Calculated properties

formula & space group & functional & ρ(300 K) [μΩ-cm] \\
\hline
orthorhombic AgCuAu$_2$ & Pmm2, #25 & DFT-r2SCAN & 4.5 \\